Relaxed structures from a DFT study of the reaction N-SiMe(NMe2)2* + NH3 → N-SiMe(NH2)(NMe2)* + HNMe2 (co-reactant's ligand exchange; following N-H* + SiMe(NMe2)3 → N-SiMe(NMe2)2* + HNMe2; the grafted Si is bonded to one NH of the surface) on β-Si3N4(0001) with 6.0 NH2 and 6.0 NH per nm²

They can include metastable forms, forms that only their symmetry keeps from distorting, and reference structures, such as a clean host or a free molecule. Many lattices were held, and may come from another functional. Learned potentials proposed many of the starting structures, and made any amorphous part.

A slab (5 C, 59 H, 71 N and 46 Si atoms), relaxed in r2SCAN+rVV10 with the first 60 atoms held:
181
Lattice="13.1581 0 0 -6.5791 11.3953 0 0 0 25" pbc="T T F"
H 10.907 0.976 6
H 6.859 1.361 6
H 1.971 1.461 6
H 4.328 4.775 6
H 0.28 5.159 6
H 8.55 5.26 6
H -2.251 8.573 6
H 6.859 8.958 6
H 1.971 9.058 6
H 4.546 1.866 6.36
H -0.657 2.727 6.36
H 9.269 3.005 6.359
H -2.033 5.664 6.36
H 5.922 6.525 6.36
H 2.689 6.803 6.359
H 4.546 9.463 6.36
H -0.657 10.323 6.36
H -3.89 10.602 6.359
N 8.772 0 7.197
Si 10.487 0.212 7.197
Si 7.731 1.379 7.197
Si 1.52 2.207 7.197
N -0.203 2.392 7.197
N 4.609 2.426 7.197
N 8.752 2.779 7.197
N 2.193 3.798 7.197
Si 3.908 4.011 7.197
Si 1.152 5.177 7.197
Si 8.099 6.006 7.197
N -1.97 6.225 7.197
N 6.376 6.191 7.197
N 2.173 6.577 7.197
N -4.386 7.597 7.197
Si -2.672 7.809 7.197
Si 7.731 8.975 7.197
Si 1.52 9.804 7.197
N -0.203 9.989 7.197
N 4.609 10.023 7.197
N -4.406 10.375 7.197
N 4.386 0 8.649
N 10.985 1.02 8.649
N 1.97 1.372 8.649
N 6.783 1.406 8.649
Si 5.059 1.591 8.649
Si -1.152 2.42 8.649
Si 9.251 3.586 8.649
N -2.193 3.799 8.649
N 4.406 4.818 8.649
N 0.203 5.205 8.649
N 8.549 5.171 8.649
Si -1.52 5.389 8.649
Si 5.427 6.218 8.649
Si 2.672 7.384 8.649
N 4.386 7.597 8.649
N -2.173 8.617 8.649
N 1.97 8.969 8.649
N 6.782 9.003 8.649
Si 5.059 9.188 8.649
Si -1.152 10.017 8.649
Si -3.908 11.183 8.649
Si 10.493 0.199 10.103
Si 7.74 1.388 10.101
Si 1.504 2.208 10.1
N -0.22 2.391 10.094
N 4.618 2.414 10.091
N 8.762 2.79 10.093
N 2.192 3.8 10.132
Si 3.913 3.998 10.099
Si 1.158 5.191 10.101
Si 8.086 6.006 10.102
N -1.962 6.212 10.094
N 6.361 6.19 10.094
N 2.18 6.593 10.096
N -4.385 7.597 10.132
Si -2.664 7.798 10.101
Si 7.738 8.986 10.1
Si 1.506 9.799 10.112
N -0.217 9.987 10.093
N 4.614 10.007 10.096
N -4.4 10.388 10.09
N 2.194 11.391 10.137
Si 5.078 1.583 11.547
Si -3.909 11.2 11.547
N 4.387 0 11.632
N 10.991 0.997 11.56
N 1.949 1.374 11.551
N 6.798 1.424 11.553
Si -1.164 2.406 11.556
Si 9.248 3.6 11.555
N -2.192 3.799 11.645
N 4.414 4.796 11.554
N 0.214 5.222 11.555
N 8.528 5.172 11.556
Si -1.506 5.387 11.556
Si 5.416 6.204 11.555
Si 2.666 7.4 11.558
N 4.385 7.593 11.648
N -2.163 8.6 11.553
N 1.94 8.968 11.579
N 6.793 9.017 11.552
Si 5.073 9.18 11.556
Si -1.161 10.009 11.553
N -0.156 2.425 12.934
N 4.549 2.438 12.925
N 8.769 2.717 12.935
N 6.418 6.221 12.939
N -2.022 6.253 12.94
N 2.194 6.5 12.941
N -0.164 10.045 12.938
N 4.555 10.04 12.938
N -4.395 10.324 12.926
Si 10.478 0.222 13.026
Si 7.725 1.366 13.019
Si 1.536 2.201 13.015
Si 3.897 4.009 13.008
Si 1.143 5.146 13.014
Si 8.114 6.009 13.017
Si -2.686 7.829 13.014
Si 7.73 8.969 13.008
Si 1.527 9.809 13.055
N 8.772 -0.001 13.202
N 2.195 3.789 13.176
N 8.769 7.598 13.174
H 4.124 1.803 13.603
H 9.526 2.669 13.619
H -0.484 3.113 13.614
H -2.461 5.62 13.612
H 2.986 6.388 13.578
H 6.085 6.908 13.617
H -3.636 10.268 13.607
H -0.501 10.741 13.606
H 4.217 9.413 13.667
H 1.811 7.906 14.249
N 10.954 1.117 14.425
N 6.694 1.339 14.401
N 2.098 1.368 14.42
N 4.344 4.904 14.415
N 0.135 5.069 14.411
N 8.677 5.176 14.422
N -2.261 8.758 14.405
N 6.75 8.917 14.424
H 1.792 0.413 14.547
H 11.939 1.344 14.487
H 6.016 2.087 14.461
H 8.378 4.218 14.548
H 5.325 5.12 14.538
H -0.564 5.795 14.505
N 1.944 8.901 14.459
H -1.29 9.022 14.504
H 6.066 9.647 14.576
H 10.624 0.717 15.294
H 7.169 1.196 15.281
H 2.023 1.9 15.278
H 3.922 4.577 15.275
H 0.643 4.946 15.278
H 8.612 5.703 15.283
H -2.644 8.421 15.278
H 7.275 8.726 15.268
H 3.963 7.042 15.71
H -0.102 7.668 15.66
Si 2.306 9.199 16.105
H 8.835 0.336 16.153
H 5.556 7.631 16.166
C 4.499 7.638 16.453
N 3.982 8.996 16.488
H 0.702 10.975 16.523
C 0.078 7.649 16.734
C 1.783 10.896 16.675
N 1.455 7.989 17.019
H 5.785 9.939 17.025
H -0.155 6.638 17.099
H -0.641 8.338 17.217
H 4.402 7.129 17.428
C 4.742 9.857 17.365
H 4.323 10.865 17.387
H 1.969 11.012 17.747
C 1.741 7.898 18.439
H 4.773 9.485 18.406
H 2.77 8.2 18.645
H 1.613 6.867 18.797
H 1.074 8.538 19.044

A slab (5 C, 59 H, 71 N and 46 Si atoms), relaxed in r2SCAN+rVV10 with the first 60 atoms held:
181
Lattice="13.1581 0 0 -6.5791 11.3953 0 0 0 25" pbc="T T F"
H 10.907 0.976 6
H 6.859 1.361 6
H 1.971 1.461 6
H 4.328 4.775 6
H 0.28 5.159 6
H 8.55 5.26 6
H -2.251 8.573 6
H 6.859 8.958 6
H 1.971 9.058 6
H 4.546 1.866 6.36
H -0.657 2.727 6.36
H 9.269 3.005 6.359
H -2.033 5.664 6.36
H 5.922 6.525 6.36
H 2.689 6.803 6.359
H 4.546 9.463 6.36
H -0.657 10.323 6.36
H -3.89 10.602 6.359
N 8.772 0 7.197
Si 10.487 0.212 7.197
Si 7.731 1.379 7.197
Si 1.52 2.207 7.197
N -0.203 2.392 7.197
N 4.609 2.426 7.197
N 8.752 2.779 7.197
N 2.193 3.798 7.197
Si 3.908 4.011 7.197
Si 1.152 5.177 7.197
Si 8.099 6.006 7.197
N -1.97 6.225 7.197
N 6.376 6.191 7.197
N 2.173 6.577 7.197
N -4.386 7.597 7.197
Si -2.672 7.809 7.197
Si 7.731 8.975 7.197
Si 1.52 9.804 7.197
N -0.203 9.989 7.197
N 4.609 10.023 7.197
N -4.406 10.375 7.197
N 4.386 0 8.649
N 10.985 1.02 8.649
N 1.97 1.372 8.649
N 6.783 1.406 8.649
Si 5.059 1.591 8.649
Si -1.152 2.42 8.649
Si 9.251 3.586 8.649
N -2.193 3.799 8.649
N 4.406 4.818 8.649
N 0.203 5.205 8.649
N 8.549 5.171 8.649
Si -1.52 5.389 8.649
Si 5.427 6.218 8.649
Si 2.672 7.384 8.649
N 4.386 7.597 8.649
N -2.173 8.617 8.649
N 1.97 8.969 8.649
N 6.782 9.003 8.649
Si 5.059 9.188 8.649
Si -1.152 10.017 8.649
Si -3.908 11.183 8.649
Si 10.492 0.2 10.101
Si 7.739 1.389 10.1
Si 1.505 2.208 10.102
N -0.219 2.392 10.094
N 4.614 2.413 10.091
N 8.761 2.791 10.092
N 2.192 3.799 10.132
Si 3.913 3.998 10.099
Si 1.159 5.19 10.103
Si 8.085 6.007 10.101
N -1.961 6.212 10.094
N 6.36 6.19 10.094
N 2.181 6.593 10.096
N -4.386 7.598 10.131
Si -2.665 7.797 10.1
Si 7.737 8.987 10.101
Si 1.506 9.801 10.11
N -0.219 9.987 10.094
N 4.615 10.008 10.095
N -4.402 10.39 10.093
N 2.193 11.392 10.132
Si 5.073 1.582 11.548
N 10.991 1.001 11.553
N 1.947 1.376 11.557
N 6.792 1.425 11.55
Si -1.162 2.406 11.556
Si 9.251 3.602 11.551
N -2.189 3.799 11.642
N 4.414 4.797 11.554
N 0.218 5.223 11.559
N 8.532 5.173 11.553
Si -1.503 5.385 11.555
Si 5.417 6.204 11.554
Si 2.668 7.401 11.558
N -2.168 8.598 11.553
N 1.942 8.97 11.576
N 6.792 9.019 11.555
Si 5.073 9.185 11.558
Si -1.167 10.007 11.552
Si -3.916 11.199 11.554
N -2.198 11.394 11.637
N 4.386 7.596 11.651
N -0.16 2.42 12.94
N 4.556 2.436 12.931
N 8.763 2.727 12.93
N -2.02 6.249 12.935
N 6.424 6.221 12.934
N 2.196 6.51 12.943
N -0.168 10.039 12.936
N 4.551 10.051 12.939
N -4.404 10.32 12.936
Si 10.469 0.235 13.019
Si 7.725 1.373 13.009
Si 1.534 2.206 13.022
Si 3.902 4.009 13.011
Si 1.146 5.156 13.022
Si 8.118 6.004 13.016
Si -2.685 7.821 13.012
Si 7.726 8.958 13.013
Si 1.526 9.819 13.042
N 8.764 0.007 13.168
N 2.196 3.795 13.187
N 8.77 7.594 13.179
H 4.136 1.804 13.614
H 9.523 2.664 13.611
H -0.506 3.088 13.63
H -2.436 5.616 13.619
H 2.989 6.4 13.58
H 6.086 6.901 13.616
H 4.158 9.421 13.636
H -3.641 10.266 13.613
H -0.515 10.721 13.611
H 1.791 7.947 14.285
N 10.878 1.136 14.431
N 6.735 1.34 14.428
N 2.099 1.372 14.426
N 4.376 4.904 14.409
N 0.141 5.101 14.426
N 8.679 5.173 14.421
N -2.248 8.733 14.409
N 6.718 8.899 14.42
H 6.072 2.099 14.526
H 8.39 4.212 14.548
H 5.364 5.101 14.511
H -0.522 5.858 14.538
N 1.965 8.94 14.469
H -1.269 8.955 14.525
H 6.084 9.679 14.541
H 1.791 0.417 14.553
H 11.856 1.328 14.599
H 10.423 0.72 15.24
H 7.286 1.228 15.271
H 2.026 1.903 15.284
H 3.969 4.575 15.274
H 0.65 4.938 15.285
H 8.619 5.7 15.282
H -2.663 8.415 15.274
H 7.222 8.706 15.276
H 3.386 7.055 15.648
H -0.281 10.772 15.94
H 4.487 9.21 16.04
Si 1.753 9.333 16.132
H 2.493 5.838 16.567
C 2.94 6.845 16.62
H -0.645 9.174 16.597
C 0.077 9.995 16.621
N 2.944 10.529 16.591
H 5.043 10.789 16.615
C 4.289 10.003 16.767
N 1.946 7.831 16.972
H 8.254 0.62 17.374
H 3.758 6.796 17.359
H 9.98 0.984 17.477
C 9.236 0.178 17.556
H 0.06 10.409 17.633
H 4.446 9.581 17.775
C 1.411 7.603 18.296
H 0.929 6.615 18.358
H 0.661 8.352 18.554
H 2.679 11.217 18.602
H 2.195 7.628 19.071

A slab (5 C, 59 H, 71 N and 46 Si atoms), relaxed in r2SCAN+rVV10 with the first 60 atoms held:
181
Lattice="13.1581 0 0 -6.5791 11.3953 0 0 0 25" pbc="T T F"
H 10.907 0.976 6
H 6.859 1.361 6
H 1.971 1.461 6
H 4.328 4.775 6
H 0.28 5.159 6
H 8.55 5.26 6
H -2.251 8.573 6
H 6.859 8.958 6
H 1.971 9.058 6
H 4.546 1.866 6.36
H -0.657 2.727 6.36
H 9.269 3.005 6.359
H -2.033 5.664 6.36
H 5.922 6.525 6.36
H 2.689 6.803 6.359
H 4.546 9.463 6.36
H -0.657 10.323 6.36
H -3.89 10.602 6.359
N 8.772 0 7.197
Si 10.487 0.212 7.197
Si 7.731 1.379 7.197
Si 1.52 2.207 7.197
N -0.203 2.392 7.197
N 4.609 2.426 7.197
N 8.752 2.779 7.197
N 2.193 3.798 7.197
Si 3.908 4.011 7.197
Si 1.152 5.177 7.197
Si 8.099 6.006 7.197
N -1.97 6.225 7.197
N 6.376 6.191 7.197
N 2.173 6.577 7.197
N -4.386 7.597 7.197
Si -2.672 7.809 7.197
Si 7.731 8.975 7.197
Si 1.52 9.804 7.197
N -0.203 9.989 7.197
N 4.609 10.023 7.197
N -4.406 10.375 7.197
N 4.386 0 8.649
N 10.985 1.02 8.649
N 1.97 1.372 8.649
N 6.783 1.406 8.649
Si 5.059 1.591 8.649
Si -1.152 2.42 8.649
Si 9.251 3.586 8.649
N -2.193 3.799 8.649
N 4.406 4.818 8.649
N 0.203 5.205 8.649
N 8.549 5.171 8.649
Si -1.52 5.389 8.649
Si 5.427 6.218 8.649
Si 2.672 7.384 8.649
N 4.386 7.597 8.649
N -2.173 8.617 8.649
N 1.97 8.969 8.649
N 6.782 9.003 8.649
Si 5.059 9.188 8.649
Si -1.152 10.017 8.649
Si -3.908 11.183 8.649
Si 10.491 0.199 10.099
Si 7.739 1.388 10.101
Si 1.506 2.208 10.101
N -0.218 2.391 10.092
N 4.615 2.413 10.093
N 8.76 2.79 10.092
N 2.192 3.8 10.131
Si 3.913 3.998 10.1
Si 1.159 5.191 10.099
Si 8.086 6.007 10.101
N -1.962 6.212 10.093
N 6.36 6.191 10.094
N 2.181 6.593 10.096
N -4.386 7.598 10.13
Si -2.664 7.798 10.101
Si 7.737 8.987 10.101
Si 1.506 9.8 10.112
N -0.219 9.986 10.097
N 4.614 10.007 10.095
N -4.4 10.389 10.093
N 2.192 11.391 10.132
N 10.989 1.002 11.548
N 1.953 1.375 11.553
N 6.793 1.424 11.552
Si 5.074 1.585 11.551
Si -1.162 2.405 11.553
Si 9.25 3.602 11.552
N -2.189 3.798 11.641
N 4.411 4.799 11.554
N 0.215 5.223 11.55
N 8.531 5.173 11.553
Si -1.506 5.385 11.553
Si 5.416 6.206 11.555
Si 2.664 7.399 11.56
N -2.166 8.6 11.555
N 1.942 8.969 11.58
N 6.791 9.017 11.554
Si 5.072 9.185 11.559
Si -1.161 10.006 11.559
Si -3.912 11.197 11.553
N -2.193 11.394 11.643
N 4.383 7.595 11.654
N -0.157 2.412 12.934
N 4.561 2.444 12.935
N 8.762 2.728 12.932
N -2.023 6.25 12.932
N 6.422 6.219 12.936
N -0.162 10.032 12.947
N 4.555 10.055 12.938
N -4.404 10.321 12.935
Si 10.471 0.237 13.013
Si 7.725 1.374 13.011
Si 1.536 2.202 13.017
Si 3.899 4.014 13.013
Si 1.137 5.147 13.012
Si 8.116 6.004 13.016
N 2.187 6.508 12.95
Si -2.686 7.822 13.014
Si 7.725 8.959 13.013
Si 1.533 9.817 13.05
N 8.766 0.009 13.173
N 2.194 3.793 13.18
N 8.769 7.595 13.178
H 4.141 1.81 13.617
H 9.525 2.662 13.61
H -0.498 3.094 13.614
H -2.447 5.615 13.612
H 2.997 6.374 13.564
H 6.087 6.905 13.615
H 4.164 9.427 13.64
H -3.642 10.266 13.613
H -0.507 10.716 13.621
H 1.929 7.952 14.282
N 10.885 1.15 14.415
N 6.731 1.337 14.427
N 2.106 1.373 14.422
N 4.342 4.929 14.409
N 0.106 5.05 14.391
N 8.679 5.173 14.421
N -2.248 8.732 14.412
N 6.719 8.898 14.418
H 6.068 2.095 14.525
H 8.388 4.213 14.545
H 5.321 5.149 14.532
H -0.556 5.801 14.535
H -1.271 8.962 14.529
N 2.021 8.953 14.473
H 6.076 9.669 14.541
H 1.799 0.419 14.557
H 11.865 1.346 14.568
H 10.448 0.731 15.23
H 7.276 1.219 15.273
H 2.051 1.907 15.279
H 3.911 4.63 15.273
H 0.572 4.801 15.252
H 8.608 5.7 15.282
H -2.665 8.42 15.279
H 7.218 8.7 15.276
H 2.115 6.467 15.599
H -0.208 10.753 16.043
Si 1.919 9.369 16.14
H 4.654 9.278 16.236
H -0.454 9.082 16.548
H 5.138 10.963 16.533
C 0.214 9.945 16.647
N 3.059 10.582 16.642
C 2.086 6.592 16.68
C 4.44 10.168 16.832
H 1.105 6.229 17.041
H 2.852 5.928 17.111
N 2.341 7.958 17.056
H 9.924 1.191 17.241
H 8.253 0.616 17.324
C 9.292 0.321 17.476
H 0.181 10.247 17.699
H 4.652 9.922 17.886
C 2.376 8.116 18.496
H 9.428 0.11 18.552
H 2.56 9.159 18.765
H 3.181 7.509 18.935
H 1.432 7.805 18.977

A slab (5 C, 59 H, 71 N and 46 Si atoms), relaxed in r2SCAN+rVV10 with the first 60 atoms held:
181
Lattice="13.1581 0 0 -6.5791 11.3953 0 0 0 25" pbc="T T F"
H 10.907 0.976 6
H 6.859 1.361 6
H 1.971 1.461 6
H 4.328 4.775 6
H 0.28 5.159 6
H 8.55 5.26 6
H -2.251 8.573 6
H 6.859 8.958 6
H 1.971 9.058 6
H 4.546 1.866 6.36
H -0.657 2.727 6.36
H 9.268 3.005 6.359
H -2.033 5.664 6.36
H 5.922 6.525 6.36
H 2.69 6.803 6.359
H 4.546 9.463 6.36
H -0.657 10.323 6.36
H -3.89 10.602 6.359
N 8.772 0 7.197
Si 10.487 0.212 7.197
Si 7.731 1.378 7.197
Si 1.52 2.207 7.197
N -0.203 2.392 7.197
N 4.609 2.426 7.197
N 8.752 2.779 7.197
N 2.193 3.798 7.197
Si 3.908 4.011 7.197
Si 1.152 5.177 7.197
Si 8.099 6.006 7.197
N -1.97 6.225 7.197
N 6.376 6.19 7.197
N 2.173 6.577 7.197
N -4.386 7.597 7.197
Si -2.672 7.809 7.197
Si 7.731 8.975 7.197
Si 1.52 9.804 7.197
N -0.203 9.989 7.197
N 4.609 10.023 7.197
N -4.406 10.375 7.197
N 4.386 0 8.649
N 10.985 1.02 8.649
N 1.97 1.372 8.649
N 6.782 1.406 8.649
Si 5.059 1.591 8.649
Si -1.152 2.42 8.649
Si 9.251 3.586 8.649
N -2.193 3.798 8.649
N 4.406 4.818 8.649
N 0.203 5.205 8.649
N 8.549 5.171 8.649
Si -1.52 5.39 8.649
Si 5.427 6.218 8.649
Si 2.672 7.384 8.649
N 4.386 7.597 8.649
N -2.173 8.617 8.649
N 1.97 8.969 8.649
N 6.782 9.003 8.649
Si 5.059 9.188 8.649
Si -1.152 10.017 8.649
Si -3.908 11.183 8.649
Si 10.492 0.199 10.1
Si 7.739 1.387 10.1
Si 1.505 2.208 10.102
N -0.219 2.391 10.094
N 4.617 2.414 10.094
N 8.76 2.79 10.091
N 2.193 3.799 10.132
Si 3.914 3.998 10.101
Si 1.159 5.19 10.101
Si 8.085 6.008 10.101
N -1.963 6.21 10.094
N 6.359 6.192 10.095
N 2.181 6.593 10.096
N -4.387 7.598 10.131
Si -2.665 7.797 10.101
Si 7.738 8.988 10.101
Si 1.506 9.801 10.111
N -0.219 9.986 10.094
N 4.616 10.008 10.097
N -4.4 10.389 10.093
N 2.194 11.391 10.132
N 6.796 1.415 11.549
N 4.384 0.001 11.64
N 10.99 1 11.551
N 1.953 1.375 11.554
Si 5.079 1.584 11.553
Si -1.163 2.405 11.556
Si 9.244 3.6 11.551
N 10.964 3.794 11.646
N 4.41 4.803 11.555
N 0.215 5.218 11.553
N 8.531 5.174 11.552
Si -1.507 5.381 11.554
Si 5.416 6.208 11.556
Si 2.665 7.403 11.559
N -2.168 8.599 11.553
N 1.943 8.972 11.578
N 6.795 9.018 11.557
Si 5.076 9.188 11.56
Si -1.166 10.007 11.552
Si -3.911 11.199 11.553
N 4.385 7.6 11.657
N -0.153 2.418 12.935
N 4.574 2.45 12.935
N 8.739 2.73 12.93
N -2.02 6.247 12.933
N 6.423 6.22 12.936
N 2.187 6.508 12.941
N -0.168 10.032 12.935
N 4.567 10.062 12.945
N -4.4 10.32 12.936
Si 10.468 0.239 13.017
Si 7.717 1.364 13.018
Si 1.541 2.204 13.019
Si 3.904 4.015 13.014
Si 1.142 5.148 13.014
Si 8.117 6.004 13.016
Si -2.683 7.819 13.012
Si 7.73 8.958 13.015
Si 1.522 9.813 13.049
N 8.77 0 13.184
N 2.199 3.794 13.183
N 8.772 7.593 13.178
H 4.183 1.817 13.632
H 9.498 2.687 13.612
H -0.491 3.101 13.614
H -2.437 5.614 13.617
H 2.984 6.404 13.573
H 6.088 6.903 13.617
H 4.194 9.423 13.645
H -3.641 10.274 13.617
H -0.519 10.706 13.616
H 1.737 7.938 14.308
N 10.886 1.182 14.398
N 6.746 1.276 14.43
N 2.105 1.372 14.426
N 4.351 4.924 14.417
N 0.129 5.078 14.411
N 8.675 5.172 14.424
N -2.231 8.723 14.414
N 6.731 8.89 14.424
H 5.336 5.128 14.531
H -0.53 5.836 14.537
H -1.243 8.921 14.507
N 1.934 8.928 14.474
H 1.791 0.42 14.558
H 11.852 1.405 14.587
H 8.361 4.221 14.56
H 6.094 9.66 14.572
H 6.112 2.02 14.677
H 7.191 0.822 15.219
H 10.346 1.015 15.234
H 2.032 1.907 15.282
H 3.942 4.585 15.278
H 0.628 4.887 15.27
H 8.619 5.71 15.279
H -2.619 8.37 15.28
H 7.236 8.673 15.275
H 2.436 6.493 15.632
H 4.438 10.547 15.921
Si 2.217 9.325 16.118
H 4.582 8.81 16.172
H -0.499 9.526 16.368
C 4.012 9.701 16.465
H -0.775 11.266 16.551
C 2.368 6.628 16.712
N 1.248 10.637 16.705
C -0.176 10.417 16.909
N 1.791 7.913 17.047
H 1.751 5.812 17.118
H 3.386 6.501 17.126
H 7.827 1.259 17.32
H 9.407 0.463 17.362
C 8.341 0.311 17.537
H 4.185 9.86 17.536
H -0.416 10.264 17.974
C 1.71 8.075 18.487
H 8.202 0.11 18.614
H 1.312 9.058 18.745
H 1.045 7.317 18.922
H 2.693 7.967 18.982

A slab (5 C, 59 H, 71 N and 46 Si atoms), relaxed in r2SCAN+rVV10 with the first 60 atoms held:
181
Lattice="13.1581 0 0 -6.5791 11.3953 0 0 0 27.5" pbc="T T F"
H 10.907 0.976 6
H 6.859 1.361 6
H 1.971 1.461 6
H 4.328 4.775 6
H 0.28 5.159 6
H 8.55 5.26 6
H -2.251 8.573 6
H 6.859 8.958 6
H 1.971 9.058 6
H 4.546 1.866 6.36
H -0.657 2.727 6.36
H 9.269 3.005 6.359
H -2.033 5.664 6.36
H 5.922 6.525 6.36
H 2.689 6.803 6.359
H 4.546 9.463 6.36
H -0.657 10.323 6.36
H -3.89 10.602 6.359
N 8.772 0 7.197
Si 10.487 0.212 7.197
Si 7.731 1.379 7.197
Si 1.52 2.207 7.197
N -0.203 2.392 7.197
N 4.609 2.426 7.197
N 8.752 2.779 7.197
N 2.193 3.798 7.197
Si 3.908 4.011 7.197
Si 1.152 5.177 7.197
Si 8.099 6.006 7.197
N -1.97 6.225 7.197
N 6.376 6.191 7.197
N 2.173 6.577 7.197
N -4.386 7.597 7.197
Si -2.672 7.809 7.197
Si 7.731 8.975 7.197
Si 1.52 9.804 7.197
N -0.203 9.989 7.197
N 4.609 10.023 7.197
N -4.406 10.375 7.197
N 4.386 0 8.649
N 10.985 1.02 8.649
N 1.97 1.372 8.649
N 6.783 1.406 8.649
Si 5.059 1.591 8.649
Si -1.152 2.42 8.649
Si 9.251 3.586 8.649
N -2.193 3.799 8.649
N 4.406 4.818 8.649
N 0.203 5.205 8.649
N 8.549 5.171 8.649
Si -1.52 5.389 8.649
Si 5.427 6.218 8.649
Si 2.672 7.384 8.649
N 4.386 7.597 8.649
N -2.173 8.617 8.649
N 1.97 8.969 8.649
N 6.782 9.003 8.649
Si 5.059 9.188 8.649
Si -1.152 10.017 8.649
Si -3.908 11.183 8.649
Si 10.493 0.2 10.104
Si 7.74 1.389 10.101
Si 1.504 2.208 10.1
N -0.221 2.39 10.094
N 4.618 2.414 10.09
N 8.763 2.79 10.093
N 2.192 3.8 10.129
Si 3.913 3.998 10.099
Si 1.158 5.191 10.101
Si 8.085 6.006 10.101
N -1.963 6.211 10.094
N 6.36 6.19 10.095
N 2.18 6.593 10.096
N -4.385 7.596 10.132
Si -2.664 7.798 10.1
Si 7.738 8.986 10.1
Si 1.506 9.8 10.112
N -0.217 9.987 10.093
N 4.614 10.007 10.096
N -4.4 10.388 10.09
N 2.194 11.392 10.138
Si 5.079 1.584 11.547
Si -3.909 11.2 11.546
N 4.387 0.001 11.631
N 10.991 0.997 11.56
N 1.949 1.374 11.55
N 6.798 1.424 11.554
Si -1.164 2.407 11.556
Si 9.249 3.6 11.555
N -2.191 3.8 11.645
N 4.413 4.797 11.553
N 0.214 5.223 11.555
N 8.528 5.171 11.555
Si -1.506 5.388 11.556
Si 5.416 6.204 11.555
Si 2.665 7.401 11.559
N 4.384 7.593 11.649
N -2.162 8.6 11.553
N 1.938 8.969 11.581
N 6.792 9.017 11.552
Si 5.072 9.18 11.556
Si -1.162 10.009 11.552
N -0.156 2.425 12.934
N 4.548 2.438 12.924
N 8.77 2.717 12.934
N 6.419 6.22 12.939
N -2.021 6.253 12.94
N 2.193 6.502 12.942
N -0.166 10.047 12.937
N 4.554 10.04 12.938
N -4.394 10.324 12.925
Si 10.477 0.222 13.026
Si 7.725 1.366 13.02
Si 1.536 2.202 13.014
Si 3.896 4.01 13.007
Si 1.143 5.147 13.014
Si 8.115 6.009 13.016
Si -2.686 7.829 13.013
Si 7.731 8.969 13.007
Si 1.524 9.81 13.057
N 8.772 -0.001 13.206
N 2.194 3.79 13.173
N 8.769 7.598 13.171
H 4.122 1.804 13.602
H 9.527 2.669 13.617
H -0.485 3.113 13.615
H -2.461 5.62 13.611
H 2.983 6.392 13.582
H 6.086 6.906 13.618
H -3.634 10.266 13.605
H -0.503 10.742 13.606
H 4.219 9.414 13.668
H 1.797 7.909 14.261
N 10.954 1.116 14.426
N 6.694 1.342 14.402
N 2.096 1.368 14.419
N 4.344 4.904 14.416
N 0.137 5.07 14.413
N 8.68 5.175 14.419
N -2.261 8.757 14.405
N 6.752 8.919 14.424
H 1.794 0.41 14.54
H 11.939 1.342 14.489
H 6.013 2.088 14.455
H 8.382 4.217 14.545
H 5.326 5.117 14.537
H -0.561 5.796 14.508
N 1.933 8.904 14.467
H -1.291 9.022 14.507
H 6.071 9.652 14.574
H 10.622 0.715 15.294
H 7.168 1.208 15.283
H 2.013 1.895 15.279
H 3.926 4.57 15.275
H 0.648 4.947 15.278
H 8.616 5.702 15.28
H -2.644 8.415 15.278
H 7.281 8.733 15.267
H 3.961 7.06 15.7
H -0.115 7.672 15.682
Si 2.296 9.205 16.114
H 8.818 0.341 16.179
H 5.551 7.653 16.156
C 4.495 7.654 16.445
N 3.974 9.009 16.489
H 0.684 10.977 16.539
C 1.766 10.897 16.695
C 0.075 7.65 16.755
N 1.455 7.987 17.028
H 5.775 9.956 17.022
H -0.157 6.638 17.118
H -0.639 8.339 17.246
H 4.402 7.138 17.417
C 4.734 9.869 17.366
H 4.312 10.876 17.393
H 1.948 11.007 17.768
C 1.752 7.891 18.446
H 4.771 9.494 18.405
H 2.782 8.192 18.645
H 1.627 6.858 18.801
H 1.09 8.527 19.059
